Calculated properties

When mobile holes (h⁺) in NaBr·2H₂O in #14 is calculated with HSE06 + spin-orbit coupling (remark: The holes are so heavy that they may hop rather than move in bands, which the calculation assumes), the absolute Seebeck coefficient S(T = 600 K) at doping level N = 1e+18 cm⁻³ is 796 μV K⁻¹, the absolute Seebeck coefficient S(T = 600 K) at doping level N = 1e+19 cm⁻³ is 598 μV K⁻¹, the absolute Seebeck coefficient S(T = 600 K) at doping level N = 1e+20 cm⁻³ is 399 μV K⁻¹ and the absolute Seebeck coefficient S(T = 600 K) at doping level N = 1e+21 cm⁻³ is 201 μV K⁻¹.